DFT results

r²SCAN predicts that a (100) slab of CoNi₂Zn (space group I4/mmm) (7.1-Å-thick slab) has a density of states within about 0.2 eV of the Fermi energy of 0.699 states/eV per atom and a largest on-site spin moment of 2.046 μB.
HSE predicts that a (001) slab of Ga₂PtZr (space group Pnma) (4.9-Å-thick slab) has a density of states within about 0.2 eV of the Fermi energy of 0.425 states/eV per atom.
HSE predicts that the (10-10) surface of Zr3Ti3GeSi2 (space group P-62m) (18.2 Å film) has a density of states within about 0.2 eV of the Fermi energy of 0.551 states/eV per atom.
GGA-PBEsol predicts that a (0001)-oriented film of Co₃V (t ≈ 14 Å, outermost Co atoms replaced with Ru) has a density of states within about 0.2 eV of the Fermi energy of 1.191 states/eV per atom.
HSE predicts that a (0001) slab of Co₉Nb₂Ta (space group R3̄m) (18.5-Å-thick slab) has a density of states within about 0.2 eV of the Fermi energy of 0.244 states/eV per atom, a degree of spin polarisation around EF of -2.08 % and a largest on-site spin moment of 1.795 μB.
TM predicts that a (001) film of RhSb (about 10 Å thick) (remark: doubtful) has a density of states within about 0.2 eV of the Fermi energy of 0.406 states/eV per atom.
rVV10 gives Ru2GeSn (space group P4/mmm) a density of states within about 0.2 eV of the Fermi energy of 0.231 states/eV per atom and a mean Fermi velocity ⟨vF⟩ of 5.858 10⁵ m/s.
HSE gives AgCu9 (space group C2/m) a density of states within about 0.2 eV of the Fermi energy of 0.225 states/eV per atom.
HSE12s predicts that a (110) slab of MoPdTi₂ (space group Fm3̄m) (6.6-Å-thick slab) has a density of states within about 0.2 eV of the Fermi energy of 0.618 states/eV per atom.
LDA predicts that CoNi₄Pt₂ (space group R3m) has a density of states within about 0.2 eV of the Fermi energy of 1.509 states/eV per atom, a degree of spin polarisation around EF of -72.51 % and a largest on-site spin moment of 1.765 μB.
GGA-PBEsol predicts that CoNi (space group P-6m2) has a density of states within about 0.2 eV of the Fermi energy of 0.998 states/eV per atom, a mean Fermi velocity ⟨vF⟩ of 3.283 10⁵ m/s, a degree of spin polarisation around EF of -69.65 % and a largest on-site spin moment of 1.742 μB. As measured, CoNi (Fm-3m) has an ordered moment of 1.8 μB (for Co, neutron diffraction).
HSE03 gives the (100) surface of Ca2Ni2Zn (space group Immm) (6.1 Å film) (remark: doubtful) a density of states within about 0.2 eV of the Fermi energy of 0.421 states/eV per atom.